Calculated properties

We ran r²SCAN on MgZr2N3 (Pnma) and found that its elongation of the Wulff shape is 1.01, its flatness of the crystal's equilibrium form is 1.02, its weighted surface energy of the Wulff shape is 1.44 J m-2, its formation energy ΔE$_f$ for a 5 nm crystallite is -1.587 eV per atom and its sphericity of the Wulff shape is 0.82. We ran r2SCAN+rVV10 on RuSn$_7$Mg$_8$Cu$_{16}$Te$_{32}$ (I$\bar{4}$2m) and found that its V/N is 29 Å³/atom. When the (001) surface of Sr2Fe2Ge2N (C2/m) is calculated with r²SCAN (remark: on (001), next to Ge and Sr), the activation barrier E$_a$ for H$_2$(ads) dissociation calculated with the r2SCAN functional is 0.59 eV, the r2SCAN activation energy for H$_2$ dissociation from the gas phase is 0.476 eV, the DFT-r2SCAN energy of side-by-side H$_2$ dissociation products is 0.42 eV and the TS energy for H$_2$ bond scission calculated with the r2SCAN meta-GGA is 0.48 eV. When the Zn$_{16}$Si$_{16}$Sb$_{31}$P (31$\bar{1}$) surface (C2) is calculated with r²SCAN (remark: may be polar), the γ$_{surf}$ is 0.7 J m-2. We ran r²SCAN on interstitial Ga in Ga2Ti5N3 (R-3m) and found that its binding energy E$_b$ of one inserted Ga atom is -1.52 eV, its excess volume of the cell with one added Ga atom over the pristine cell is 11.9 Å³ and its net spin moment change of the simulation cell after inserting one gallium atom is 0.00 Bohr magnetons. When the CuCoZr$_4$ (001) surface (I422) is calculated with r²SCAN, the work function is 4.1 eV. We ran B3LYP on GaAu$_{31}$S$_{16}$ (R$\bar{3}$m) (no spin) and found that its mass density is 8.66 g/cm³. We ran r²SCAN on Be3P2 (Ia-3) (no spin) and found that its computed band gap E$_g$ is 1.2 eV. We ran r²SCAN on hollandite Ru$_6$BaO$_{12}$ (P4/n) and found that its magnetic moment per atom is 0.0 μ_B/atom. We ran r²SCAN on the scheelite-type TcKO$_4$ (001) surface (I4$_1$/a) and found that its γ$_{surf}$ is 0.2 J m-2. When the AlCa$_3$As$_3$ (100) surface (Pnma) is calculated with r²SCAN, the ionisation energy is 3.5 eV. We ran r²SCAN on NiPd7 (Fm-3m) and found that its mass density is 11.48 g/cm³. When Co in an interstitial position in Zn$_2$SrO$_3$ (Immm) is calculated with the study of a defect (r2SCAN, against HSE06's band edges), the formation energy of the defect with the Fermi level at mid-gap, under growth conditions that favour it is 2.14 eV and the interstitial E$_f$ at E$_F$ = E$_g$/2 (elemental chemical potential) is 2.14 eV. When RbFeBP2O8(OH) (P21/c) is calculated with r2SCAN+U, the computed band gap E$_g$ is 3.1 eV. We ran r²SCAN on anti-ThCr2Si2-type BiGd$_2$O$_2$ and found that its surface energy for the energetically favored orientation and termination is 0.82 J m-2 and its work function of the most stable termination of the lowest-energy surface is 3.31 eV. We ran DD-RSH-CAM, as a correction to r2SCAN+rVV10 on the In$_2$SiS$_3$ (010) surface (P$\bar{1}$) and found that its EA (DD-RSH-CAM) is 3.01 eV and its ionisation energy of the most stable surface (DD-RSH-CAM) is 5.03 eV. We ran r2SCAN+rVV10 on In$_2$KSb$_2$ (P6$_3$/mmc) and found that its mass density is 4.83 g/cm³, its E$_{hull}$ (compound itself excluded from the hull) is 64 meV/atom, its cohesive energy E$_c$ is 2.68 eV per atom and its DOS(E$_F$) is 0.28 per eV per atom. When Th2Mn12P7 (P-6) is calculated with r2SCAN+rVV10, the V/N is 14 Å³/atom. When AlCo$_6$Ge (P4/mmm) is calculated with GGA-PBEsol, the highest magnetic moment on any atom is 1.63 Bohr magnetons, the J$_s$ is 1.03 T, the Fermi-level spin polarization magnitude is 64 % and the E(lowest non-FM order) − E(FM) is 123 meV per magnetic atom. We ran r²SCAN on the AgTlTe (001) surface (Pnma) and found that its γ$_{surf}$ is 0.3 J m-2. When BiGe$_4$Te$_5$ (Immm) is calculated with r2SCAN+rVV10, the magnetic moment per atom is 0.0 μ_B/atom. We ran r²SCAN on a neutral vacancy on the Mg sublattice in ordered Mg$_{0.5}$Cd$_{0.5}$Se (P$\bar{4}$m2) and found that its vacancy-induced change in total magnetic moment is 0.00 Bohr magnetons. When GaTmS$_3$ (Ama2) is calculated with HSE06+D3, the mass density is 4.71 g/cm³ and the E$_{hull}$ (compound itself excluded from the hull) is 68 meV/atom. We ran r²SCAN on IrLaCa$_2$ (Pnma) and found that its average vacancy-set energy is 1.44 eV. When WZrSi (Pnma) is calculated with r²SCAN, the formation energy per atom is -0.7 eV per atom. We ran r²SCAN on a neutral vacancy on the O sublattice in VBiO$_4$ (Pbcn) (O-rich) and found that its energy of formation is 3.8 eV. When the (012) surface of Mo3MnB4 (Pm) (slab: large) is calculated with learned potential, on a structure that it relaxed and DFT didn't, the machine-learning force field (MLFF) adsorption energy ΔE$_{ads}$ of H at a geometry relaxed only with the MLFF is -0.612 eV. When the (20-1) surface of V5Se4 (C2/m) is calculated with RPBE, the RPBE ΔE$_{ads}$(*H) is 0.48 eV, the OH adsorption energy (RPBE) is -0.32 eV and the RPBE ΔΔE_ads (H − OH) is 0.81 eV. When chalcopyrite MgSiAs$_2$ is calculated with r²SCAN, the magnetic moment per atom is 0.0 μ_B/atom. When Sn$_{16}$Ca$_7$SrO$_{40}$ (Fmm2) is calculated with HSE06, the V/N is 14 Å³/atom. We ran optB86b-vdW on TaTiSe$_4$ (P2/m) and found that its V/N is 22 Å³/atom. When Au$_4$Cu$_5$ (I4/mmm) is calculated with r²SCAN, the magnetic moment per atom is 0.0 μ_B/atom.